First-principles data

Task: estimate the r²SCAN+rVV10 result for the etch step (*Ge)(*Si)(*SiH)GeH + HF(g) → (*Ge)(*Si)GeHF + *SiH2 (HF breaking the Ge-Si dimer bond) on H-terminated Si0.5Ge0.5(100)-(2×1) with one H per dimer atom (initial d(Ge–H) = 1.54 Å, d(Ge–Si) = 2.40 and 2.46 Å, d(Ge–Ge) = 2.44 Å at the reacting Ge, cleaved bond 2.46 Å, cell area 1.22 nm²) (remark: one random arrangement of the alloy).
Answer: length of the new Ge-F bond in the product 1.77 Å and length of the new Si-H bond in the product 1.48 Å

Task: estimate the r²SCAN+rVV10 result for the etch step (*Ge)(*GeF)GeF2 + F(g) → (*Ge)GeF3 + *GeF• (F• breaking the Ge-Ge chain bond; once the site has reacted with 1 F2) on Ge(110), with one F on each top Ge atom (1.36 nm² cell).
Answer: length of the new Ge-F bond in the product 1.72 Å